DFT results

Crystal  Symmetry  Case  Functional  Result
scandium gallium aluminum nitride (ScGaAl2N4)  Cmmm, no. 65  (100) plane strained biaxially by -1%  DFT (PBEsol)  lowest zone-centre optic mode frequency (negative when imaginary) 177.2 cm-1; Tr(κL)/3 at 300 K 17.97 W/(m K); mean κ_lat of the monoisotopic crystal at T = 300 K 18.08 W/(m K)
cesium rubidium iridium sulfide (CsRb2Ir3S6)  Cm, no. 8  (001) plane strained biaxially by -1%  PET-MAD-S 1.6+D3(BJ) (machine-learned potential)  lowest zone-centre optic mode frequency (negative when imaginary) 71.18 cm-1
FePd3Al4  P4/mmm  -  SevenNet-0 (machine-learned potential)  lowest zone-centre optic mode frequency (negative when imaginary) 55.28 cm-1
magnesium selenide (MgSe2)  R-3m, no. 166  (0001) plane strained biaxially by +3.6%, remaining dimensions unchanged  hybrid DFT (HSE06)  lowest zone-centre optic mode frequency (negative when imaginary) 92.20 cm-1